DFT results

Crystal, Space group, System, Theory, Remark, Result
zinc-blende CdTe, F-43m, Si on Cd's site, HSE06, a further charge may be stable, highest stable charge state 2 e; lower end of the stable charge-state range 0.00 e
bixbyite In2O3, Ia-3, "C on O's site, net spin 1 μB at charge +3 and 0 μB at charge +2", HISS, it has rearranged away from the named sites; a lower state was found; one charge is never the lowest (negative U); the host also self-traps holes; such values missed their lab check, full width at half maximum of the emission band at 0 K for hole capture at charge +2 0.37 eV
amorphous oxide with a metal composition of In:Ga:Zn = 3:1:1, -, "O atom (bonded to 1 In and 2 Ga; 3.95 Å from the defect) at an O vacancy with one H 2.2 Å away (charge -1; as H on metal; the missing O was bonded to 4 In; the metals nearest to the vacant site are In at 1.8 Å, In at 2.0 Å, In at 2.4 Å, In at 2.6 Å and In at 3.7 Å)", r2SCAN, "such values missed their lab check; a learned potential made the glass; it may ionize in a larger cell; metals trap two of the electrons, and in HSE06 such forms are almost never as stable as charge +1", ¹⁷O quadrupole coupling constant (C_Q) 5.01 MHz; quadrupolar asymmetry 0.25
amorphous oxide with a metal composition of In:Ga:Zn = 1:3:6, -, "O atom (bonded to 1 Ga and 2 Zn; 2.80 Å from the defect) at interstitial H (charge -1; as H on metal; nearest metals Zn at 1.7 Å, Zn at 1.8 Å, Zn at 1.9 Å, Zn at 2.4 Å and Ga at 3.1 Å)", r2SCAN, "not checked against measurements; a learned potential made the glass; usually not the lowest form at this charge; includes a lasting rearrangement of the glass; without the cell's charged background, about 0.2 eV higher per unit of positive charge; with the core hole its sign may differ", O 1s XPS binding energy shift (initial-state approximation) referenced to the mean of all O sites in the defect-free film 0.20 eV; initial-state O 1s core-level binding energy shift relative to the same atom in the defect-free structure 0.05 eV
reaction Ti(N(CH3)2)2Cl2* → Ti(CH3NCH2)(N(CH3)2)Cl2* + H* on Al-terminated Al3Ti(110) precovered with 7.1 CH3 per nm², -, cell cross-section 1.4 nm^2, r2SCAN+rVV10//rev-vdW-DF2, the same calculation in rev-vdW-DF2 missed its lab check on clean surfaces' barriers; the layer has a lower arrangement that the search missed; the program warned about an electronic state; the search may have missed a lower arrangement of the layer; the layer is metastable; it binds differently on the clean surface, "TS energy shift, covered minus clean surface, gas-referenced 2.06 eV"
tetragonal Ru2Al3, "I4/mmm, tetragonal", "argon diffusing interstitially, along [001], the slowest diffusion direction", PBEsol + harmonic transition-state theory on rescaled r2SCAN geometries and vibrations, "not checked against measurements; the small cell strains the interstitial, raising its energy; the small cell strains the saddle, raising its energy; a lower path may have been missed; most of the impurity would be trapped at vacancies, so a measured diffusivity would be lower", log10 of the diffusion coefficient in m²/s at 100 °C -28.7; log10 of the diffusion coefficient in m²/s at 400 °C -18.4; log10 of the diffusion coefficient in m²/s at 800 °C -13.8; Arrhenius activation energy Ea of diffusion at 400 °C 1.68 eV; common logarithm of the diffusion frequency factor D₀ in m²/s at 400 °C -5.9
cubic Ag, "Fm-3m, cubic", "under uniaxial tension along [100], all other stress components relaxed", r2SCAN, past the first instability in r2SCAN, transverse strain along [010] at 12.5% tensile strain -3.9 %; transverse strain along [010] at 15% tensile strain -4.4 %; transverse strain along [010] at 17.5% tensile strain -4.9 %; transverse strain along [010] at 20% tensile strain -5.2 %; transverse strain along [010] at 22.5% tensile strain -5.6 %; transverse strain along [010] at 25% tensile strain -5.8 %
monoclinic InGaZnO4, "P2/m, monoclinic", "cobalt substitutional on gallium, Ga and Zn ordered in rows, charge -1, spin 3/2, about Cs symmetry, nucleus: In with 6 O at 2.15 to 2.22 Å, 3.6 Å from the atom with the most spin, mean of 2 alike", PBEsol on HSE06 geometries, -, ¹¹⁵In nuclear quadrupole coupling constant 153 MHz; integrated spin magnetization in the atom's Voronoi volume 0.002 electrons